Relaxed structures from a DFT study of F on O's site next to S on O's site in SiO2 (P3221)

They can include metastable forms and reference structures, such as a clean host or a free molecule. Learned potentials proposed many of the starting structures, and made any amorphous part.

A periodic cell (FO94SSi48, charge -1), relaxed in HSE06:
144
Lattice="-12.2981 4.2602 0 -2.4596 -12.7805 0 7.3788 4.2602 10.8321" pbc="T T T"
Si -6.023 -10.44 0.033
Si -3.646 -6.294 0.044
Si -11.001 -2.018 0.001
Si -6.074 -2.004 0.014
Si -1.131 -1.972 0.051
O -7.032 -6.056 0.543
O -11.821 -6.022 0.485
O -9.544 -1.771 0.644
O -7.088 2.505 0.627
O -4.619 -10.096 0.722
O -2.194 -6.009 0.678
O -4.621 -1.756 0.656
O -11.958 2.459 0.67
O -9.514 1.681 1.13
O -4.629 1.784 1.118
O -4.64 -6.79 1.219
O -9.456 -6.744 1.185
O -12.014 -2.469 1.165
O -7.075 -2.493 1.176
O -2.146 -2.386 1.231
S -2.091 -11.42 1.458
Si -10.95 -6.506 1.754
Si -6.117 -6.488 1.799
Si -1.175 -6.53 1.819
Si -8.534 -2.256 1.805
Si -3.616 -2.186 1.846
Si -10.946 1.952 1.813
Si -6.069 2.017 1.783
Si -3.971 -10.35 2.237
O -11.452 -7.877 2.437
O -1.669 -7.923 2.419
O -9.042 -3.636 2.448
O -11.493 0.575 2.447
O -6.585 0.63 2.428
O -6.744 -7.748 2.549
O -4.083 -3.581 2.497
O -1.832 0.895 2.782
O -10.937 -5.369 2.907
O -6.047 -5.279 2.855
O -6.022 3.127 2.947
F -5.288 -9.735 3.04
O -1.092 -5.41 2.983
O 1.509 -1.232 2.995
O -8.445 -1.139 2.963
O -3.613 -1.053 2.985
Si -2.682 -8.713 3.427
Si -10.003 -4.253 3.586
Si -5.045 -4.269 3.592
Si -0.149 -4.268 3.608
Si -7.482 -0.017 3.601
Si -9.894 4.228 3.592
Si -7.619 -8.504 3.67
Si -2.758 0.069 3.771
O -3.573 -7.555 4.192
O -10.915 -3.091 4.225
O -1.067 -3.097 4.224
O -8.62 -7.406 4.305
O -5.963 -3.165 4.31
O -8.417 1.086 4.296
O 1.466 0.986 4.392
O -3.809 1.021 4.539
O -1.728 -9.302 4.623
O -4.141 -5.032 4.68
O -6.527 -0.654 4.731
O -8.893 3.614 4.705
O -9.1 -4.879 4.763
O 0.771 -4.873 4.789
O -1.783 -0.644 4.848
O -4.359 3.649 4.93
Si -3.651 -6.426 5.331
Si -8.608 -6.259 5.431
Si 1.3 -6.26 5.409
Si -6.042 -2.017 5.43
Si -1.161 -2.005 5.409
Si -8.482 2.242 5.415
Si 1.283 2.203 5.413
Si -3.729 2.29 5.528
O -2.215 -6.151 6.02
O -7.129 -6.042 6.031
O 0.299 -1.739 6.031
O -2.21 2.525 6.033
O -9.555 -1.757 6.08
O -4.592 -1.804 6.091
O -7.045 2.461 6.101
O 2.687 2.554 6.135
O -4.69 -6.865 6.495
O 0.283 -6.786 6.541
O -2.114 -2.567 6.581
O -7.084 -2.469 6.57
O 2.759 -2.459 6.553
O 0.243 1.751 6.563
O -7.131 6.099 6.634
O -4.593 1.866 6.828
Si -1.175 -6.553 7.18
Si -6.113 -6.547 7.179
Si -8.534 -2.254 7.23
Si -3.565 -2.316 7.226
Si 1.301 -2.234 7.191
Si -1.208 2.018 7.194
Si -6.105 2.025 7.333
Si 3.713 2.068 7.28
O -4.031 -3.731 7.828
O 0.776 -3.612 7.839
O -1.639 -7.928 7.874
O -9.039 -3.649 7.85
O -6.625 0.629 7.927
O -1.732 0.649 7.856
O 3.238 0.67 7.925
O -4.225 4.902 7.881
O -5.976 -5.402 8.309
O -1.093 -5.391 8.299
O 1.368 -1.115 8.349
O 3.836 -5.416 8.406
O -3.507 -1.191 8.378
O -1.104 3.134 8.357
O 3.805 3.187 8.44
O -6.13 3.16 8.479
Si -5.034 -4.274 8.97
Si -0.169 -4.259 8.979
Si -2.616 -0.02 9.026
Si 2.299 -0.005 9.047
Si -0.145 4.246 9.011
Si 2.351 -8.488 9.054
Si -7.533 -0.03 9.086
Si -5.117 4.267 9.066
O -5.891 -3.032 9.504
O -1.126 -3.136 9.63
O -1.066 5.408 9.631
O 1.492 -7.31 9.718
O 3.811 -3.168 9.736
O -3.56 1.088 9.711
O 1.361 1.123 9.704
O -6.026 5.385 9.769
O 0.755 -4.862 10.148
O -4.182 -4.91 10.187
O 3.2 -0.669 10.206
O -6.556 -0.623 10.212
O -1.64 -0.627 10.157
O -4.12 3.612 10.151
O 0.765 3.619 10.185
O 5.763 3.638 10.17
Si -5.967 -2.019 10.787
Si -1.137 -2.016 10.795
Si -1.156 6.502 10.812

A periodic cell (FO94SSi48, net moment 1 μB), relaxed in HSE06:
144
Lattice="-12.2981 4.2602 0 -2.4596 -12.7805 0 7.3788 4.2602 10.8321" pbc="T T T"
Si -8.539 -6.263 0.02
Si -10.99 -1.96 0.036
Si -1.204 -1.975 0.037
Si -6.083 -2.068 0.077
O -2.157 -6.129 0.518
O -4.592 -10.287 0.577
O -12.007 -6.015 0.616
O -7.029 2.512 0.645
O -12.022 2.674 0.56
O -7.099 -6.019 0.695
O -4.629 -1.84 0.724
O -9.524 -1.723 0.66
O -2.157 -11.049 1.128
O -9.561 -6.802 1.147
O -4.622 -6.765 1.148
O -4.581 1.763 1.115
O -9.522 1.89 1.075
O -7.102 -2.599 1.208
O -2.13 -2.482 1.249
O -11.993 -2.414 1.211
Si -10.992 2.114 1.655
Si -3.611 -10.769 1.761
Si -11.022 -6.555 1.772
Si -6.06 -6.517 1.824
Si -1.191 -6.465 1.762
Si -8.549 -2.259 1.83
Si -6.021 1.998 1.795
Si -3.589 -2.261 1.887
F -11.531 0.69 2.035
O -11.583 -7.934 2.385
O -1.704 0.667 2.447
O -6.561 -7.897 2.479
O -1.636 -7.832 2.488
O -9.151 -3.601 2.478
O -6.526 0.616 2.451
O -4.058 -3.644 2.561
O -1.288 -5.217 2.771
O -3.525 -9.619 2.883
O -10.944 -5.463 2.951
O -5.953 -5.405 2.987
O 1.356 -1.205 2.955
O -8.408 -1.122 2.96
O -3.552 -1.097 3.005
O -5.946 3.106 2.963
Si -7.508 -8.518 3.626
Si -2.594 -8.516 3.587
Si -10.05 -4.305 3.612
Si -7.465 0.003 3.612
Si -2.634 0.072 3.623
Si -10.016 4.226 3.579
Si -5.021 -4.29 3.676
O -8.471 -7.389 4.245
Si -0.897 -4.539 4.185
O -1.28 -2.948 4.194
O 1.334 1.09 4.231
O -3.545 -7.408 4.257
O -11.047 -3.261 4.318
O -5.956 -3.15 4.316
O -8.366 1.166 4.261
O -3.582 1.208 4.254
S 1.171 -4.503 4.629
O -1.696 -9.187 4.742
O -9.076 -4.907 4.744
O -9.047 3.641 4.723
O -4.11 -4.941 4.845
O -6.574 -0.647 4.786
O -1.692 -0.476 4.815
O -4.139 3.68 4.823
Si -8.561 -6.275 5.406
Si -6.016 -2.002 5.444
Si -1.186 -1.879 5.412
Si 1.273 2.213 5.388
Si -8.513 2.286 5.408
Si -3.659 -6.36 5.471
Si 1.364 -6.388 5.462
Si -3.635 2.289 5.453
O -9.439 -2.079 6.049
O -4.556 -1.69 6.044
O 0.301 -1.71 6.002
O 2.732 2.454 6.019
O -7.125 -5.996 6.074
O -2.18 2.505 6.103
O -7.083 2.563 6.091
O -2.261 -6.208 6.238
O -4.724 -6.886 6.546
O 0.302 -6.756 6.613
O 2.761 -2.452 6.56
O -2.115 -2.388 6.633
O 0.276 1.73 6.559
O -4.641 1.787 6.609
O -7.109 6.004 6.558
O -6.952 -2.523 6.652
Si -6.133 -6.532 7.223
Si -3.593 -2.194 7.235
Si 1.288 -2.226 7.173
Si -6.1 2.023 7.25
Si -1.157 2 7.242
Si 3.737 2.006 7.195
Si -1.13 -6.575 7.317
Si -8.433 -2.38 7.259
O -4.129 -3.597 7.806
O 0.768 -3.595 7.842
O -6.635 0.63 7.852
O -1.686 0.64 7.918
O 3.232 0.646 7.883
O -4.243 4.904 7.884
O -1.509 -7.969 8.019
O -8.899 -3.741 7.974
O 3.826 -5.44 8.332
O 1.343 -1.106 8.336
O 3.805 3.173 8.305
O -5.951 -5.406 8.36
O -1.067 -5.389 8.406
O -3.567 -1.109 8.427
O -6.042 3.107 8.442
O -1.03 3.125 8.39
Si 2.288 -8.522 9.02
Si -5.024 -4.247 8.976
Si -0.134 -4.227 9.017
Si -7.563 -0.029 8.994
Si 2.292 -0.003 9.017
Si -2.619 0.02 9.078
Si -0.09 4.221 9.096
Si -5.118 4.265 9.07
O 1.375 -7.317 9.578
O 3.749 -3.19 9.632
O -5.978 -3.141 9.651
O -1.068 -3.095 9.671
O 1.373 1.122 9.706
O -3.55 1.155 9.732
O -6.045 5.397 9.742
O -1.018 5.408 9.663
O -4.021 -4.84 10.091
O 3.225 -0.669 10.149
O 0.812 -4.837 10.173
O -6.623 -0.648 10.151
O -1.686 -0.615 10.23
O -4.123 3.664 10.185
O 0.752 3.584 10.312
O 5.531 3.618 10.263
Si 1.324 -6.237 10.779
Si 3.733 -2.057 10.779
Si -6.078 -2.016 10.799
Si -1.08 6.57 10.776

A periodic cell (FO94SSi48, charge +1), relaxed in HSE06:
144
Lattice="-12.2981 4.2602 0 -2.4596 -12.7805 0 7.3788 4.2602 10.8321" pbc="T T T"
Si -6.068 -10.516 0.011
Si -3.624 -6.272 0.006
Si -13.496 -6.207 0.003
Si -11.043 -2.068 0.003
Si -6.058 -2.044 0.021
Si -1.165 -1.998 0.013
Si -8.574 2.555 0.205
O -2.162 -6.07 0.649
O -12.023 -6.01 0.619
O -9.597 -1.757 0.64
O -11.985 2.484 0.628
O -7.044 2.501 0.615
O -4.634 -10.252 0.683
O -7.087 -6.006 0.655
O -4.624 -1.832 0.697
O -9.554 -6.75 1.134
O -7.127 -2.496 1.128
O -2.181 -10.987 1.166
O -4.63 -6.761 1.166
O -12.018 -2.634 1.152
O -2.144 -2.503 1.189
O -4.619 1.731 1.154
O -9.517 2.072 1.395
Si -3.629 -10.767 1.833
Si -1.154 -6.558 1.811
Si -11.014 -6.525 1.767
Si -6.082 -6.514 1.81
Si -8.577 -2.262 1.785
Si -6.056 1.985 1.814
Si -3.598 -2.301 1.851
Si -11.061 2.116 1.895
O -11.501 -7.947 2.366
O -6.609 -7.894 2.447
O -9.093 -3.648 2.414
O -6.631 0.619 2.426
O -1.691 -7.9 2.514
O -4.081 -3.681 2.525
O 0.817 -3.566 2.494
O -1.687 0.624 2.458
O -10.956 -5.424 2.945
O -1.023 -5.392 2.917
O -8.491 -1.145 2.943
O -3.548 -9.673 3.016
O -6.004 -5.404 2.979
O -3.541 -1.16 2.983
O 1.202 -0.997 3.021
O -6 3.112 2.959
Si -7.519 -8.532 3.611
Si -10.031 -4.265 3.57
Si -0.13 -4.251 3.611
Si -7.559 -0.007 3.595
Si -2.611 -0.013 3.617
Si -9.993 4.309 3.567
Si -2.635 -8.518 3.66
Si -5.074 -4.278 3.651
O 1.508 1.315 4.128
O -10.95 -3.12 4.226
O -6.011 -3.116 4.249
O -8.498 1.135 4.226
O -8.46 -7.405 4.273
O -3.586 -7.372 4.277
O -1.092 -3.142 4.269
O -3.569 1.11 4.26
O -9.099 -4.886 4.73
O -9.093 3.639 4.722
O 0.812 -4.875 4.76
O -6.623 -0.623 4.753
O -1.67 -0.628 4.773
O -4.118 3.621 4.756
O -1.733 -9.1 4.87
O -4.211 -4.908 4.866
Si -8.593 -6.256 5.381
Si -3.614 -6.274 5.449
Si 1.331 -6.26 5.387
Si -6.084 -1.993 5.404
Si -1.161 -2.011 5.42
Si -3.631 2.236 5.409
Si -8.562 2.263 5.375
Si 1.325 2.28 5.39
F -7.165 -5.96 5.99
O -9.507 -1.79 6.024
O -4.625 -1.737 6.036
O -7.097 2.501 5.997
O -2.146 -6.016 6.057
O 0.286 -1.776 6.077
O -2.168 2.447 6.056
O 2.725 2.541 6.135
O 0.3 1.549 6.401
O 0.336 -6.734 6.566
O -7.062 -2.495 6.584
O -2.179 -2.503 6.572
O 2.754 -2.487 6.554
O -4.645 1.777 6.575
O -7.089 6.05 6.576
O -4.539 -6.858 6.652
Si -1.115 1.822 7.099
Si -1.11 -6.485 7.198
Si -8.524 -2.262 7.214
Si 1.309 -2.261 7.223
Si -3.633 -2.242 7.198
Si -6.117 2.012 7.179
Si 3.763 2.017 7.253
O -1.6 -7.891 7.84
O -4.169 -3.621 7.848
O -1.685 0.498 7.791
O -6.632 0.644 7.846
O -9.037 -3.642 7.869
O 0.809 -3.645 7.876
O 3.266 0.623 7.88
O -4.108 4.833 7.969
Si -2.952 5.924 7.966
O -0.859 2.913 8.265
O -6.082 3.156 8.32
O -1.077 -5.392 8.377
O 3.821 -5.395 8.368
O -3.582 -1.163 8.395
O 1.396 -1.145 8.384
O 3.851 3.123 8.42
O -5.871 -5.44 8.544
Si 0.014 4.074 8.902
Si 2.335 -8.509 9.04
Si -0.134 -4.253 9.031
Si -7.561 0.022 9.009
Si -2.614 -0.032 9.001
Si 2.333 -0.012 9.033
Si -5.054 -4.141 9.075
Si -5.155 4.22 9.067
O -3.517 1.15 9.616
S -1.66 5.21 9.639
O 1.403 -7.364 9.676
O -6.071 -3.058 9.652
O -1.073 -3.113 9.665
O 3.794 -3.106 9.654
O 1.388 1.133 9.666
O -6.039 5.409 9.677
O 0.77 -4.883 10.205
O -6.627 -0.57 10.187
O -1.676 -0.618 10.171
O 3.256 -0.615 10.208
O -4.289 3.557 10.249
O 0.856 3.63 10.18
O 5.718 3.651 10.209
O -4.072 -4.625 10.284
Si -1.152 -1.993 10.824

A periodic cell (FO94SSi48, charge +2, net moment 1 μB), relaxed in HSE06:
144
Lattice="-12.2981 4.2602 0 -2.4596 -12.7805 0 7.3788 4.2602 10.8321" pbc="T T T"
Si -1.158 -1.999 0.035
Si -6.124 -10.62 0.113
Si -6.081 -1.934 0.078
O -2.174 -6.068 0.637
O -7.091 -6.044 0.614
O -12.023 -5.92 0.564
O -7.053 2.481 0.617
O -4.672 -10.287 0.693
O -9.551 -1.742 0.673
O -4.604 -1.716 0.676
O -12 2.5 0.685
O -2.176 -10.982 1.116
O -9.577 -6.751 1.081
O -4.645 -6.792 1.128
O -11.995 -2.53 1.14
O -2.145 -2.512 1.209
O -4.648 1.597 1.247
O -9.518 1.768 1.165
O -7.08 -2.399 1.255
Si -11.04 -6.497 1.699
Si -3.613 -10.79 1.809
Si -1.158 -6.595 1.764
Si -6.094 -6.538 1.788
Si -3.615 -2.253 1.828
Si -8.563 -2.228 1.85
Si -10.96 2.03 1.81
Si -6.112 1.958 1.83
O -11.632 -7.877 2.265
O -6.619 -7.909 2.437
O -1.669 -7.945 2.45
O -4.142 -3.641 2.444
O -1.654 0.595 2.435
O -9.065 -3.639 2.451
O -11.476 0.622 2.472
O -6.721 0.618 2.468
O -10.93 -5.447 2.917
O -6.022 -5.403 2.929
O -3.538 -9.697 2.987
O -1.061 -5.463 2.953
O -3.534 -1.155 3.004
O 1.41 -1.169 3.018
O -6.009 3.098 2.961
O -8.571 -1.139 3.05
Si -0.223 -4.244 3.481
Si -9.944 4.297 3.536
Si -2.611 -8.55 3.618
Si -7.529 -8.543 3.609
Si -9.986 -4.334 3.566
Si -5.091 -4.269 3.587
Si -2.583 -0.009 3.607
Si -7.59 -0.012 3.663
O -3.546 -7.396 4.232
O -10.989 -3.211 4.215
O -6.02 -3.133 4.245
O -8.464 -7.408 4.264
O -3.483 1.122 4.298
O 1.435 1.127 4.276
O -1.015 -3.237 4.392
O -8.495 1.128 4.369
O -8.835 3.742 4.568
F 0.839 -5.007 4.677
O -4.155 -4.898 4.741
O -1.61 -0.671 4.72
O -1.667 -9.148 4.78
O -9.096 -4.918 4.769
O -6.613 -0.64 4.778
O -4.113 3.622 4.75
Si -8.372 2.415 5.332
Si 1.33 -6.489 5.443
Si -8.548 -6.294 5.423
Si -3.664 -6.282 5.387
Si -6.062 -2.015 5.401
Si -3.558 2.274 5.426
Si 1.327 2.257 5.424
Si -1.16 -2.006 5.451
O -2.202 -6.03 6.042
O -9.541 -1.88 6.021
O -4.604 -1.777 6.039
O -2.098 2.55 6.046
O -6.91 2.575 5.959
O -7.104 -6.018 6.069
O 0.313 -1.77 6.085
O 2.773 2.538 6.075
O -4.647 -6.774 6.556
O 0.229 -6.706 6.555
O -7.055 -2.514 6.58
O -2.148 -2.485 6.609
O 2.904 -2.062 6.576
O 0.331 1.739 6.583
O -4.528 1.786 6.623
O -7.091 6 6.591
Si -1.256 -6.564 7.211
Si -6.091 -6.515 7.222
Si -8.495 -2.279 7.223
Si -3.627 -2.248 7.23
Si 1.446 -1.959 7.176
Si -1.131 1.999 7.213
Si 3.766 2.03 7.24
Si -6.005 2.052 7.197
S 1.237 -4.05 7.742
O -1.686 0.606 7.801
O -6.615 0.685 7.799
O -1.697 -7.95 7.854
O 3.272 -7.869 7.934
O -4.118 -3.635 7.871
O 3.202 0.682 7.919
O -4.137 4.894 7.887
O 3.8 -5.312 8.272
O -5.999 -5.391 8.373
O -1.197 -5.448 8.396
O -3.564 -1.12 8.376
O -6.004 3.144 8.383
O -1.065 3.066 8.423
O 3.852 3.162 8.383
O 1.328 -1.043 8.46
Si -5.065 -4.257 9.021
Si -2.611 0.025 8.988
Si -7.535 0.06 8.958
Si -5.072 4.279 9.044
Si 2.321 -8.509 9.073
Si 2.309 0.09 9.116
Si -0.165 4.236 9.05
Si -0.33 -4.409 9.233
O -1.104 -3.088 9.616
O 3.793 -3.084 9.612
O -3.518 1.176 9.644
O 1.366 -7.361 9.688
O -6.007 -3.114 9.651
O -6.007 5.418 9.697
O -1.096 5.401 9.653
O 1.351 1.185 9.771
O -6.642 -0.605 10.112
O -1.655 -0.59 10.137
O -4.124 -4.881 10.178
O 3.245 -0.595 10.226
O 5.686 3.648 10.247
O -4.154 3.653 10.217
O 0.788 3.691 10.228
O 0.587 -4.975 10.398
Si -6.099 -1.968 10.779
Si -1.168 -1.96 10.803
Si 3.743 -2.006 10.823
Si -3.609 2.267 10.822
Si -1.146 6.517 10.818

A periodic cell (FO94SSi48, charge +2, net moment 1 μB), relaxed in HSE06:
144
Lattice="-12.2981 4.2602 0 -2.4596 -12.7805 0 7.3788 4.2602 10.8321" pbc="T T T"
Si -6.046 -10.513 0.017
Si -3.597 -6.284 0.003
Si -13.466 -6.219 0.017
Si -1.142 -1.999 0.031
Si -6.012 -2.062 0.055
Si -8.552 2.517 0.224
O -2.131 -6.066 0.629
O -11.993 -6.023 0.639
O -9.518 -1.714 0.589
O -11.952 2.493 0.618
O -4.609 -10.263 0.684
O -7.06 -6.021 0.661
O -4.566 -1.812 0.685
O -7.036 2.56 0.663
O -9.519 -6.774 1.147
O -11.968 -2.505 1.123
O -2.153 -11 1.176
O -4.593 -6.753 1.181
O -7.074 -2.498 1.177
O -2.096 -2.482 1.23
O -4.607 1.742 1.158
O -9.512 1.953 1.356
Si -3.603 -10.766 1.838
Si -10.979 -6.546 1.776
Si -6.047 -6.512 1.814
Si -1.122 -6.535 1.794
Si -8.544 -2.235 1.778
Si -6.032 1.999 1.834
Si -3.562 -2.275 1.859
Si -11.05 2.08 1.887
O -11.469 -7.972 2.367
O -9.103 -3.615 2.394
O -6.623 0.636 2.433
O -6.561 -7.894 2.467
O -1.617 -7.905 2.484
O -4.081 -3.662 2.486
O 0.793 -3.593 2.476
O -1.664 0.635 2.48
O -1.048 -5.398 2.936
O -8.488 -1.121 2.938
O -3.517 -9.647 2.998
O -10.892 -5.46 2.976
O -5.991 -5.401 2.99
O -3.529 -1.145 3.002
O 1.266 -1.04 3.015
O -5.953 3.111 2.999
Si -7.444 -8.554 3.627
Si -2.584 -8.503 3.629
Si -0.142 -4.258 3.615
Si -10.007 -4.25 3.558
Si -5.062 -4.245 3.617
Si -7.555 0.012 3.601
Si -2.59 -0.003 3.636
Si -9.966 4.295 3.573
O 1.517 1.298 4.117
O -3.527 -7.342 4.242
O -6.006 -3.103 4.24
O -8.488 1.158 4.232
O -8.362 -7.407 4.327
O -10.933 -3.147 4.256
O -1.09 -3.141 4.275
O -3.54 1.123 4.289
O -9.02 -4.869 4.713
O -9.064 3.659 4.747
O -4.172 -4.858 4.822
O 0.807 -4.89 4.754
O -6.629 -0.614 4.761
O -1.652 -0.625 4.79
O -4.057 3.634 4.796
O -1.706 -9.1 4.85
Si -8.688 -6.269 5.358
Si 1.311 -6.267 5.402
Si -3.632 -6.245 5.402
Si -6.088 -1.985 5.404
Si -1.157 -2.015 5.432
Si -8.55 2.272 5.397
Si 1.33 2.273 5.373
Si -3.6 2.231 5.451
O -7.085 2.508 6.028
F -7.16 -5.939 6.137
O -9.541 -1.793 6.065
O 0.29 -1.785 6.088
O -4.639 -1.73 6.056
O -2.149 2.451 6.12
O 2.735 2.536 6.119
O -2.236 -6.024 6.153
O 0.317 1.554 6.403
O -4.731 -6.775 6.504
O 0.279 -6.753 6.545
O -7.082 -2.525 6.559
O -2.185 -2.513 6.572
O 2.761 -2.484 6.566
O -4.635 1.783 6.599
O -7.099 6.068 6.598
Si -1.09 1.786 7.13
Si -1.139 -6.494 7.23
Si -8.529 -2.278 7.224
Si -3.636 -2.253 7.202
Si 1.312 -2.273 7.231
Si -6.112 1.988 7.203
Si -6.048 -6.541 7.336
Si 3.725 2.02 7.275
O -4.184 -3.647 7.822
O -1.665 0.447 7.789
O -6.63 0.608 7.84
O -4.302 4.919 7.813
O -1.634 -7.904 7.874
O -9.034 -3.676 7.859
O 0.814 -3.665 7.871
O 3.254 0.617 7.882
O -0.815 2.829 8.344
O -6.014 -5.375 8.409
O -1.063 -5.417 8.417
O 3.844 -5.436 8.396
O -3.573 -1.195 8.418
O 1.392 -1.159 8.399
O -6.08 3.104 8.379
O 3.833 3.125 8.432
Si 0.057 4.004 8.943
Si 2.336 -8.515 9.048
Si -0.115 -4.263 9.042
Si -5.095 -4.17 9.025
Si -2.595 -0.063 9.01
Si -7.542 -0.005 9.023
Si 2.334 -0.032 9.045
Si -5.159 4.228 9.034
O -3.482 1.138 9.618
S -1.627 5.24 9.559
O 1.417 -7.362 9.68
O -6.049 -3.074 9.669
O -1.057 -3.123 9.67
O 3.811 -3.135 9.667
O 1.407 1.117 9.698
O -6.033 5.378 9.72
O -4.115 3.616 10.102
O 0.8 -4.877 10.216
O -4.126 -4.755 10.201
O -6.59 -0.583 10.195
O -1.659 -0.632 10.189
O 3.28 -0.633 10.198
O 0.894 3.618 10.229
O 5.73 3.632 10.2
Si -1.125 -2.007 10.83
Si -3.596 2.238 10.785

A periodic cell (FO94SSi48, charge +1), relaxed in HSE06:
144
Lattice="-12.2981 4.2602 0 -2.4596 -12.7805 0 7.3788 4.2602 10.8321" pbc="T T T"
Si -10.984 -1.974 0.02
Si -6.065 -2.007 0.014
Si -1.256 -1.997 0.015
Si -8.549 2.23 0
O -4.634 -10.291 0.611
O -2.179 -6.06 0.611
O -12.016 -6.014 0.637
O -12.087 2.658 0.606
O -7.111 -6.041 0.66
O -4.608 -1.786 0.667
O -9.546 -1.717 0.691
O -7.146 2.443 0.733
O -2.179 -11.033 1.135
O -9.568 -6.851 1.099
O -4.638 -6.761 1.147
O -9.646 1.731 1.113
O -4.639 1.76 1.095
O -2.151 -2.574 1.223
O -11.999 -2.458 1.185
O -7.083 -2.505 1.16
Si -11.038 2.201 1.689
Si -3.634 -10.776 1.777
Si -11.005 -6.574 1.759
Si -6.089 -6.533 1.806
Si -1.182 -6.541 1.769
Si -3.62 -2.277 1.842
Si -8.524 -2.248 1.825
Si -6.054 1.966 1.825
F 0.502 -3.486 2.249
O -11.587 -7.947 2.383
O -9.071 -3.626 2.45
O -1.691 0.635 2.449
O -6.584 -7.918 2.455
O -1.661 -7.892 2.474
O -4.14 -3.652 2.487
O -6.497 0.568 2.491
O -3.553 -9.647 2.924
O -10.872 -5.491 2.941
O -1.157 -5.36 2.913
O -6.011 -5.417 2.97
O 1.35 -1.184 3.004
O -8.415 -1.133 2.986
O -3.53 -1.142 2.983
O -5.963 3.083 2.981
Si -7.506 -8.54 3.621
Si -2.619 -8.535 3.607
Si -9.967 -4.334 3.583
Si -5.08 -4.288 3.631
Si -0.37 -4.215 3.645
Si -7.455 -0.02 3.647
Si -2.63 0.034 3.613
Si -9.989 4.258 3.614
O -1.221 -2.995 4.185
O -3.577 1.164 4.249
O -8.464 -7.414 4.256
O -3.546 -7.395 4.257
O -10.98 -3.263 4.254
O -6.007 -3.148 4.285
O 1.351 1.11 4.251
O -8.35 1.169 4.267
O -9.013 -4.913 4.742
O -9.02 3.648 4.734
O -1.694 -9.174 4.76
O -4.135 -4.907 4.784
S 1.282 -4.502 4.792
O -6.591 -0.666 4.842
O -1.69 -0.538 4.802
O -4.111 3.654 4.796
Si -8.511 -6.29 5.409
Si -3.61 -6.286 5.423
Si -1.176 -1.916 5.432
Si 1.294 2.236 5.41
Si -8.475 2.293 5.418
Si -3.609 2.265 5.432
Si 1.392 -6.492 5.474
Si -6.028 -2.042 5.456
O -2.135 -6.032 6.033
O -4.554 -1.786 6.046
O 0.314 -1.747 6.002
O 2.767 2.468 6.01
O -7.053 -6.057 6.051
O -9.441 -2.129 6.099
O -2.144 2.473 6.064
O -7.045 2.567 6.091
O -4.592 -6.784 6.598
O 0.291 -6.835 6.577
O -2.117 -2.466 6.611
O 2.789 -2.438 6.563
O 0.312 1.744 6.588
O -4.605 1.774 6.602
O -7.065 6.034 6.576
O -6.947 -2.568 6.674
Si -6.054 -6.529 7.224
Si -1.156 -6.526 7.221
Si -3.585 -2.247 7.248
Si 1.32 -2.218 7.186
Si -6.057 2.026 7.247
Si -1.145 1.984 7.231
Si 3.768 2.019 7.192
Si -8.41 -2.392 7.307
O -1.694 -7.884 7.883
O -4.078 -3.633 7.898
O 0.819 -3.594 7.851
O -6.602 0.646 7.865
O -1.663 0.611 7.89
O 3.267 0.656 7.878
O -4.12 4.889 7.901
O -8.872 -3.737 8.049
O -1.045 -5.376 8.34
O 3.853 -5.415 8.336
O 1.362 -1.084 8.328
O 3.802 3.192 8.299
O -5.975 -5.392 8.363
O -3.554 -1.115 8.394
O -5.982 3.125 8.426
O -1.07 3.103 8.392
Si 2.268 -8.511 9.044
Si -5.047 -4.26 9.023
Si -0.128 -4.223 8.993
Si -7.536 -0.006 9.005
Si 2.314 0.018 9.01
Si -0.142 4.241 9.04
Si -2.61 0.014 9.051
Si -5.06 4.279 9.054
O 1.355 -7.301 9.578
O -1.081 -3.086 9.613
O 3.799 -3.153 9.655
O -5.993 -3.13 9.667
O 1.385 1.147 9.678
O -3.529 1.175 9.691
O -6.001 5.429 9.687
O -1.093 5.367 9.692
O -4.146 -4.905 10.204
O 0.779 -4.833 10.178
O -6.606 -0.627 10.169
O -1.705 -0.619 10.225
O 3.235 -0.643 10.157
O 0.805 3.638 10.198
O -4.14 3.68 10.242
O 5.468 3.609 10.308
Si 1.289 -6.231 10.788
Si -6.086 -2.004 10.817
Si -1.171 -2.018 10.816
Si 3.733 -2.026 10.804
